Crystal & Space group & Case & Functional & Remark & Highest-frequency Γ mode without LO–TO splitting [cm-1] \\
\hline
Zn$_{3}$STe$_{2}$ & Imm2 & - & PET-MAD-S 1.6 (machine-learned potential) & without LO-TO splitting & 295 \\
Ti$_{6}$In$_{2}$P & P-62m & - & PBEsol & without LO-TO splitting & 457 \\
BaSrAuP & F-43m & - & PBEsol & without LO-TO splitting & 152 \\
YZrIr2Al & I-4m2 & - & r2SCAN & without LO-TO splitting & 335 \\
CaLaN4 & C2 & - & PET-OMAD-S (machine-learned potential) & without LO-TO splitting & 1502 \\
B$_{5}$PAs$_{3}$Sb & R3m & - & GFN1-xTB (tight binding) & without LO-TO splitting & 766 \\
SrGe$_{2}$Br$_{6}$ & C2/m & - & rVV10 & without LO-TO splitting & 174 \\
TiPtCu4 & F-43m & +1.5% shear strain between [110] and [001] & EAM (force field) & without LO-TO splitting & 409 \\
SnGe4Pb & P3m1 & - & r2SCAN & without LO-TO splitting & 253 \\
Zr$_{5}$Ni$_{3}$ & P4/mmm & using the Ti$_{5}$Ni$_{3}$ cell parameters & PBEsol & without LO-TO splitting & 296 \\
Ta$_{3}$MoSi$_{2}$ & Cmmm & - & r2SCAN & without LO-TO splitting & 356 \\
V$_{5}$Pt & C2/m & using the Ta$_{5}$Pt cell parameters & PBEsol & without LO-TO splitting & 216 \\
SrMgZn$_{2}$Ge$_{2}$ & P-3m1 & ε$_{biax}$ = -2.4% in the (0001) plane, all other strains zero & HSE06 & without LO-TO splitting & 252 \\
In$_{6}$PAs$_{4}$Sb & P3m1 & - & r2SCAN & without LO-TO splitting & 310 \\
iron monoboride & P-6m2 & ε$_{biax}$ = +2.25% in the (11-20) plane, all other strains zero & LDA & without LO-TO splitting & 602 \\
NbNi5 & F-43m & at 4 GPa & HSE06 & without LO-TO splitting & 465 \\